Simulation summary

Calculations on Bi4Se3 (0001) deposited on RbNdO2 (0001) with r2SCAN+rVV10 yield a shortest interfacial contact distance of 3.52 Å and an interfacial dipole energy of 2.97 eV. Calculations on NiAl (110) deposited on CuSbS2 (001) with r2SCAN+rVV10 yield a shortest interfacial contact distance of 2.22 Å and an interfacial dipole energy of 0.13 eV. Calculations on R32 Ni3Se2(10-11) on F-43m ZnS(110) with r2SCAN+rVV10 yield a shortest interfacial contact distance of 2.27 Å and an interfacial dipole energy of -0.16 eV. With r2SCAN+rVV10, we obtain for I4/mmm TiGa3(001) on R-3c LaAlO3(01-12) a shortest interfacial contact distance of 1.85 Å.